Computed values

step in which adsorbed CCHCHCHCC and adsorbed O react to give adsorbed CCCHCHCC and adsorbed OH on Mo(111) by harmonic transition-state theory on r²SCAN+rVV10//rev-vdW-DF2 (remark: the same calculation in rev-vdW-DF2 missed its lab check on barriers) → log₁₀(k1/s⁻¹), forward step, per site with θ = 1 for each adsorbed reactant, T = 200 °C 0.0, log₁₀(k1/s⁻¹), forward step, per site with θ = 1 for each adsorbed reactant, T = 300 °C 2.3, log₁₀(k1/s⁻¹), forward step, per site with θ = 1 for each adsorbed reactant, T = 400 °C 3.9, log10(k_rev/s⁻¹) at 300 °C, per site at unit coverages 1.4
the reaction cyclo[C(CCH)CCHCHCHCH]* → cyclo[CCCHCHCHCH]* + CHC* on Ru(10-15) by harmonic transition-state theory on rev-vdW-DF2 (remark: this method missed its lab check on barriers) → log10 kf(200 °C) in s⁻¹ -0.2, log10 kf(300 °C) in s⁻¹ 2.2, log10 kf(400 °C) in s⁻¹ 3.9, log10(k_rev/s⁻¹) at 300 °C, per site at unit coverages 0.7
the reaction Rh(C2H5)Cl2* + H* → RhCl2* + C2H6* on Rh(111) by harmonic transition-state theory on optB88-vdW//rev-vdW-DF2 (remark: the same calculation in rev-vdW-DF2 missed its lab check on barriers) → log₁₀(k1/s⁻¹), forward step, per site with θ = 1 for each adsorbed reactant, T = 200 °C 4.3, log₁₀(k1/s⁻¹), forward step, per site with θ = 1 for each adsorbed reactant, T = 300 °C 5.9, log₁₀(k1/s⁻¹), forward step, per site with θ = 1 for each adsorbed reactant, T = 400 °C 7.0, log10(k_rev/s⁻¹) at 300 °C, per site at unit coverages 4.0